Formula; Symmetry; System; Method; Result
K8Ba8Nb7AsS32; Pm; -; HSEsol; theoretical band gap 2.95 eV
PtCu8Ba7Si16O48; P1; -; hybrid DFT (HSE06); theoretical band gap 2.31 eV
Ca2PbTiSi2O10; P-1; -; DFT (r2SCAN); "density 4.68 g/cm³; energy above competing phases 19 meV/atom; cohesive energy 5.92 eV/atom"
AlTh2C; P63/mmc; -; DFT (r2SCAN); "shear modulus 31 GPa; Young's modulus 82 GPa"
Al2GeO4F2; P42/mnm; -; DFT (r2SCAN); magnetic moment 0.00 μB per atom
Mo6Ga2KN9; P-6c2; -; DFT (r2SCAN); formation energy -0.51 eV per atom
Li2MgNi3O8; P4332; -; DFT (r2SCAN); bulk modulus 140 GPa
Mg2CdS3; Cmc21; (110) surface; r2SCAN+rVV10; ionization energy 6.74 eV
Bi4PdO13S2; P-4; -; DFT (r2SCAN); magnetic moment 0.00 μB per atom
Hf4ZnS8; F-43m; -; DFT (r2SCAN); magnetic moment 0.00 μB per atom
Hf2Zr5B4N4; R-3m; (01-18) surface; DFT-PBEsol; surface energy 2.62 J/m²
CsScTe2; I4/mcm; -; DFT (r2SCAN); magnetic moment 0.00 μB per atom
1T-SiTe2; P-3m1; -; r2SCAN+rVV10; volume 27.9 Å³ per atom
SiHSF; Pm; -; r2SCAN+rVV10; theoretical least direct gap 4.99 eV
VCu2Br5; Cm; -; DFT (r2SCAN); theoretical band gap 0.00 eV
Sc4Mo12N21; Cm; -; DFT-PBEsol; "density 7.19 g/cm³; energy above competing phases -43 meV/atom; states at Fermi level 0.09 per eV per atom"
Mg12Ga14Sn2Se21S14; P-3; -; HSE06+D3; formation energy -1.05 eV per atom
HfZnN2; P3m1; -; hybrid DFT (HSE06); "theoretical least direct gap 3.69 eV; theoretical band gap with spin-orbit coupling 3.31 eV; density 9.33 g/cm³; energy above competing phases -45 meV/atom"
Nb8Mn3O16; Pmna; neutral O vacancy defect; DFT (r2SCAN); change of the net moment by a vacancy -0.20 μB
TaO(1 1 1) surface; Pm-3m; -; DFT (r2SCAN); surface energy 2.41 J/m²
Zr6TaIn3C6Bi2; P-3m1; -; r2SCAN+rVV10, for its lowest face; "surface energy 0.25 J/m²; work function 4.14 eV"
CoSeS; P213; -; DFT (r2SCAN); bulk modulus 105 GPa
Cu3AsSe3S; Cm; -; DFT (r2SCAN); magnetic moment 0.00 μB per atom
half-Heusler ScPtSb; F-43m; (100) surface; DFT (r2SCAN); surface energy 1.40 J/m²